Simulation summary

Compound, Space group, Method, Lowest q = 0 optical phonon frequency ν_opt (minus sign if imaginary) [cm⁻¹]
monoclinic Nb2AsP, Cm, PET-OMat-S (machine-learned potential), 113.8